First-principles data

r²SCAN predicts that HfZr₄Au (P4/mmm) has a DOS within ~0.2 eV of E_F of 1.039 states/eV per atom. BEEF-vdW gives Ba₂AlO₃Cl (P4/nmm) an enthalpy of formation of -2.9 eV atom⁻¹. PBE0 gives CsRbAu₂ (P4/mmm) a cell volume per atom of 39 Å3/atom. r²SCAN predicts that LuGaAl₂S₆ (R3m) has a cell volume per atom of 22 Å3/atom. r²SCAN gives WFeIrRh (I-4m2) a wavenumber of the lowest-lying optical phonon at the Brillouin zone centre (negative if imaginary) of 143.3 cm^-1. HSE predicts that HfTiMnPt (P4mm) has a wavenumber of the lowest-lying optical phonon at the Brillouin zone centre (negative if imaginary) of 119.8 cm^-1. HSE gives Na₂RbRhCl₆ (R3) (remark: without LO-TO splitting) an ω_max(Γ) of 315 cm^-1. SevenNet-l3i5 (machine-learned potential) gives SrCaHf3O8 (Cm) an aggregate shear-wave velocity V_S of 2.681 km s⁻¹ and a Debye characteristic temperature from elastic data of 363.1 K.